diamond cubic Si (Fd-3m), Zn on Si's site next to interstitial Cu, charge +1, spin 1, about C3v symmetry, nucleus: Cu with 1 Zn at 2.34 Å and 6 Si at 2.55 to 2.58 Å, part of the defect, 2.58 Å from the atom with the most spin by HSE06 (remark: not checked against measurements; the ground state is unsure; probably depends on the cell's size) -> nuclear quadrupole coupling constant e²qQ/h of ⁶³Cu 0.65 MHz
reactant-side complex (gas-phase insertion, RhH(CO)4 + SiH2 → Rh(SiH3)(CO)4), in the singlet electronic state by ωB97X-D3(BJ) -> ΔS(298 K, 1 bar) relative to separated reactants -142.0 J/(mol K), C–Si bond length (additional bond between the reactants) 2.55 Å, Mayer bond order of the additional C–Si bond between the two reactants 0.29, Hirshfeld partial charge summed over the first reactant's atoms 0.31 e
gaseous MoCp2(OMe)2, name: bis(cyclopentadienyl)dimethoxomolybdenum by B2GP-PLYP-D3(BJ)//ωB97X-D3(BJ) (remark: not checked against measurements) -> IP_vert 6.17 eV, first adiabatic ionization energy 5.82 eV
amorphous In-Ga mixed oxide with a molar In-to-Ga ratio of 2:1, O atom (neighbours Ga at 1.82 Å (which has 3 O), In at 2.12 Å (5 O), In at 2.21 Å (6 O); 3.5 Å from the defect) at an O vacancy (charge +1; the missing O was bonded to 1 In and 2 Ga; nearest metals Ga at 2.1 Å, Ga at 2.5 Å, In at 2.6 Å, In at 3.3 Å and Ga at 3.3 Å) by LAK on r²SCAN geometries (remark: a learned potential made the glass; it may ionize in a larger cell; this form is never the stable one in HSE06) -> site-projected s spin magnetisation (PAW sphere) 0.003 electrons, p contribution to the atom's net spin in its projector augmented-wave (PAW) sphere 0.041 electrons
Ir(111) surface with a 1/4 ML (2×2) oxygen overlayer in fcc hollow sites, C atom (in C6H15O3Si; bonded to 3 H and C; 5.3 Å above the adsorbate-free surface's top heavy atom; one of 2 alike) of reacted Si(OEt)4 (split into C6H15O3Si (on Ir and O) and C2H5O (on Ir)), adsorption density 0.98 nm⁻² by RPBE ΔSCF on r²SCAN+rVV10 geometries (remark: not checked against measurements; other products may be lower; the hole is probably overscreened in this small cell; a charge-transfer final state, so the main line may lie higher) -> core-level C 1s binding-energy shift (relative to C bonded to 3 H and C in gaseous Si(OEt)4, after adding the adsorbate-free surface's work function) 0.39 eV
the gas-phase dissociative electron attachment e⁻ + GeF2 → GeF + F⁻ by r²SCAN-D4//ωB97X-D3(BJ) (remark: not checked against measurements) -> minimum energy thermochemically required for the reaction at 0 K 2.36 eV
tetragonal ZrO2:Si,Sn (P42/nmc, 6.25% Si and 6.25% Sn relative to all cations), σ = 0, single SQS configuration, Zr28Si2Sn2O64 by r2SCAN (remark: not checked against measurements; the tetragonal cell is distorted, and is tetragonal only on average) -> min(apc, bpc, cpc) 5.063 Å, median of the three pseudocubic lattice parameters 5.075 Å, long-axis lattice parameter of the pseudocubic cell 5.280 Å
adatom of S on free-standing puckered monolayer GeS by rev-vdW-DF2 (remark: not checked against measurements) -> E_f (q = 0) vs. α-S 0.33 eV, E_f (q = 0, Ge-rich) 0.79 eV, E_f (q = 0, S-rich) 0.33 eV
hydrogenated amorphous silicon carbonitride (SiCN:H) with 39% H (modelled as Si36N22C28H54), reaction Si-N + HCl → Si-Cl + H-N of one molecule with one Si-N bond, at one 1.77 Å bond picked as typical, with the attacked Si bonded to 3 N and 1 C, and the leaving N to 3 Si at angles of 118° and 122° to the bond by PBE0-D3(BJ) on r²SCAN+rVV10 geometries (remark: not checked against measurements; the glass is a bond-switching model; the molecule is no longer intact at the start) -> relative energy ΔE of the reactant complex (free gas + empty glass = 0) -0.51 eV
MgO (Fm-3m), Li on Mg's site next to interstitial H, in its lowest form at each charge by HSE06 (remark: not checked against measurements) -> ΔEf (q = 0) at a hydrostatic volume change ΔV/V0 = -1.5% 30 meV, ΔEf (q = 0) at a hydrostatic volume change ΔV/V0 = +1.5% -34 meV, strain-induced change in formation energy of the defect in charge state 0, most favourable orientation, (001) biaxial strain of -2% 28 meV, strain-induced change in formation energy of the defect in charge state 0, most favourable orientation, (001) biaxial strain of +2% -90 meV, strain-induced shift in formation energy for the lowest-energy defect orientation, uniaxial stress along [110], -1% strain, q = 0 -20 meV, strain-induced shift in formation energy for the lowest-energy defect orientation, uniaxial stress along [110], +1% strain, q = 0 -54 meV
quartz (SiO2) (P3221), vacancy–hydrogen complex (V_{Si}–H_{i}), charge -1, C1 symmetry, local vibrational mode: the 2nd highest of 3, in a phonon gap by r2SCAN (remark: may depend on the cell's size and k-points) -> normalized kinetic energy distribution (KED) weight in the mode for a neighboring O atom 1.06 Å away from the defect's H 0.20, mode kinetic energy fraction on the defect H 0.17, squared amplitude of the normalized mass-weighted eigenvector on an O atom close to the defect 0.15, fraction of the mode's kinetic energy on a nearby Si atom (larger contribution of 2 such atoms) 0.13, squared amplitude of the normalized mass-weighted eigenvector on a nearby Si atom (smaller value of 2 such atoms) 0.08
ZrO2 (polar orthorhombic, Pca2_1) co-doped with La on 12.5% and Si on 6.25% of cation sites, with charge-compensating vacancies on 3.12% of the O sublattice, σ = 0, single SQS configuration, Zr26La4Si2O62 by HSE06 on r²SCAN+rVV10 geometries (remark: not checked against measurements; the polar phase is strongly distorted) -> calculated electronic band gap (counting any defect levels) 5.24 eV
amorphous 5:1:6 indium-gallium-zinc oxide, In atom (bonded to 6 O at 2.14 to 2.33 Å), melt-quench model no. 2, without defects by r2SCAN (remark: such values missed their lab check, which had only other elements; a learned potential made the glass; the sign means little, as η is near 1) -> nuclear quadrupole interaction constant C_Q(¹¹⁵In) 161 MHz, asymmetry parameter η of the electric field gradient tensor 0.98
amorphous In-Ga-Zn oxide (In:Ga:Zn = 1:1:2), O atom (bonded to 1 Ga and 3 Zn; 2.91 Å from the defect) at interstitial H (charge -1; as H on metal; nearest metals Zn at 1.7 Å, In at 1.9 Å, Zn at 2.3 Å, Zn at 2.9 Å and Ga at 3.1 Å) by r2SCAN (remark: not checked against measurements; a learned potential made the glass; usually not the lowest form at this charge; includes a lasting rearrangement of the glass; without the cell's charged background, about 0.2 eV higher per unit of positive charge; with the core hole its sign may differ) -> O 1s binding energy shift in the initial-state approximation, relative to the O mean in the pristine film -0.25 eV, initial-state O 1s core-level shift (CLS) from the same atom's binding energy in the pristine structure -0.07 eV
gas-phase reaction GaMe2(acac) → GaMe(acac) + Me, acac: acetylacetonato by a collision-limit estimate on ωB97M-V//PBE0-D3(BJ) (remark: not checked against measurements) -> upper-limit estimate of log10(k∞ / s⁻¹) at T = 200 °C -18.0, upper-limit estimate of log10(k∞ / s⁻¹) at T = 300 °C -11.6, upper-limit estimate of log10(k∞ / s⁻¹) at T = 400 °C -7.1
the gas-phase ion-pair formation e⁻ + Mg(SiH3)Cl → MgCl⁺ + SiH3⁻ + e⁻ by PBE0-D3(BJ)//ωB97X-D3(BJ) (remark: not checked against measurements) -> minimum energy thermochemically required for the reaction at 0 K 8.95 eV